We ran DFT-HSE06 on the PbAgLa(11-20) surface (space group P63mc, #186) (7.3 Å film) (remark: doubtful: it includes the strain energy of another functional's geometry) and found that its surface energy is 1.0 J m⁻². When the Ag3Ca3As2Sb(10-10) surface (space group P-62m, #189) (18.7 Å film) is calculated with DFT-HSE06 (remark: doubtful: it includes the strain energy of another functional's geometry), the surface energy is 0.9 J m⁻². When the SnPb4Te5(100) surface (space group I4/mmm, #139) (9.1 Å film) is calculated with HSEsol (remark: doubtful: it includes the strain energy of another functional's geometry), the surface energy is 0.3 J m⁻². We ran SevenNet-0 (machine-learned potential) on the (11-20) surface of RuNiCu2 (space group R3m) (7.7 Å film) and found that its surface energy is 1.8 J m⁻². We ran DFT (LDA) on the ordered Zr0.75Ti0.25N(100) surface (space group I4/mmm, #139) (11.2 Å film) (remark: doubtful: it includes the strain energy of another functional's geometry) and found that its surface energy is 1.8 J m⁻². When the ordered Hf0.8Ti0.2C(100) surface (space group I4/m, #87) (3.6 Å film) is calculated with SG4 (remark: doubtful: it includes the strain energy of another functional's geometry), the surface energy is 2.8 J m⁻². We ran DFT-r2SCAN on the Al8Cr(001) surface (space group I4/mmm, #139) (5.9 Å film) and found that its surface energy is 1.3 J m⁻². We ran DFT-PBEsol on the Pd3Co(11-20) surface (space group R-3m, #166) (5.4 Å film) and found that its surface energy is 2.0 J m⁻². We ran vdW-DF3-opt2 on the AlCsTe2(100) surface (space group I4/mcm, #140) (13.5 Å film) (remark: doubtful: it includes the strain energy of another functional's geometry) and found that its surface energy is 0.3 J m⁻². We ran DFT-r2SCAN on the AlSiO3(10-10) surface (space group P-31m, #162) (12.3 Å film) and found that its surface energy is 1.6 J m⁻². When the FeMoBaP2(100) surface (space group I-4m2, #119) (7.7 Å film) is calculated with DFT-r2SCAN (remark: doubtful: it includes the strain energy of another functional's geometry), the surface energy is 1.5 J m⁻². We ran HSEsol on the ordered TiTa0.5Nb0.5N2(100) surface (space group I4/mmm, #139) (8.6 Å film) (remark: doubtful: it includes the strain energy of another functional's geometry) and found that its surface energy is 1.6 J m⁻².